With r²SCAN, we obtain for a (110) slab of chalcopyrite GaAgSe2 (film 6.3 angstroms in thickness) an average distance from each atom to its closest neighbor of 2.413 Å, a slab thickness between the outermost nuclei of 5.077 Å and a minimum interatomic distance of 2.301 Å.
With r2SCAN+rVV10, we obtain for the point defect As_{Ag}^{×} in NiAgSrAs2 (space group I-4m2, no. 119) ((001)-oriented, in-plane biaxial strain of +2%, supercell size 25 atoms) an average DOS within approximately ±0.4 eV of the Fermi level of 0.396 states/eV per atom.
With SevenNet-l3i5 (machine-learned potential), we obtain for P substituting for Se in CdHgSSe (space group P3m1) (1 in 9) a substitutional energy of 1.4 eV.
Calculations on NbTaN (space group P3m1, no. 156) with PET-MAD-S 1.6 (machine-learned potential) yield a second-order elastic constant C11 of 355.4 GPa, a second-order elastic constant C12 of 149.0 GPa, a second-order elastic constant C13 of 173.9 GPa, a second-order elastic constant C33 of 380.1 GPa and a second-order elastic constant C44 of -30.26 GPa.
With MEAM (force field), we obtain for a (001) slab of rocksalt TiC (film 13.0 angstroms in thickness) a surface energy per unit area of 3.0 J/m². Experiment gives TiC (Fm-3m) a mean surface energy of 1.19 J/m² (polycrystal).
Calculations on the (11-20) surface of Al2AsSb (space group R3m) (6.3 Å film) with optB88-vdW yield an ionisation energy of 5.3 eV.
Calculations on θ-Fe3C with GGA-PBE yield a computed E_g of 0.0 eV. In experiments on it, the band gap is 0 eV (a metal, no gap).
With r²SCAN, we obtain for ordered BaHf0.5Zr0.5O3 (space group P4/mmm, no. 123) a lattice parameter a of 4.185 Å, a unit-cell edge length c of 8.371 Å, a calculated density of 7.254 g/cm3, an average distance from each atom to its closest neighbor of 2.259 Å and an average distance between Hf and its 6 nearest neighbours of 2.086 Å.